* Fe$_6$GaSn in P4/mmm, No. 123: PBEsol mass density 8.932 g/cm3, mean distance to the closest neighbouring atom 2.485 Å, unit-cell parameter a 4.025 Å, unit-cell parameter c 6.008 Å, average distance from the Ga site to its 8 nearest neighbors 2.458 Å
* PdCoPt2 in P4/mmm: LDA net magnetic moment μ 0.7 μ_B/atom
* La$_3$TiO$_4$Cl$_5$ in Pnma, No. 62: r²SCAN+D3(BJ) cell volume per atom 19 Å³/atom
* Ti2Co5NiAl4 in I4/mmm, +1.5% uniaxial strain along [001], other dimensions held: HSE06 electronic density of states near the Fermi level (within about 0.4 eV) 0.458 states/eV per atom, E$_{strain}$ 2.844 meV atom⁻¹, uniaxial stress (+ tensile, − compressive) 3.579 GPa
* Ba3Fe2GeO9 in P-3m1: r2SCAN formation energy from the elements -2.2 eV/atom
* KSrBi in P4/nmm, No. 129: r2SCAN median of the energy distribution of optical transitions 3.319 eV
* CaCu in P6$_3$/mmc, No. 194: PBEsol calculated E$_{gap}$ 0.0 eV
* NiAuAgIn$_2$ in P3m1, No. 156, [11$\bar{2}$0] axis strained uniaxially by -3%: MS0 electronic density of states near the Fermi level (within about 0.2 eV) 0.464 states/eV per atom
* Cl in Cmce, at 3 GPa: QSGW calculated min. direct gap 6.526 eV
* Nb$_2$MnIn in P4/mmm, No. 123, -1.5% (001) biaxial strain: WC electronic density of states near the Fermi level (within about 0.2 eV) 0.775 states/eV per atom, avg. Fermi velocity v$_F$ 3.359 10⁵ m/s
* InAlO$_3$ in R3c, No. 161: LDA calculated E$_{gap}$ 2.4 eV
* Sn$_3$NbN in Pm$\bar{3}$m, No. 221: WC electronic density of states near the Fermi level (within about 0.2 eV) 0.681 states/eV per atom